{"formula": "Nb6BiSb", "sg": "Pm-3", "xc": "LDA (VWN)", "remark": "doubtful: it includes the strain energy of another functional's geometry", "energy of mixing from Nb3Sb and Nb3Bi in the Pm-3n structure [meV/atom]": 3.122}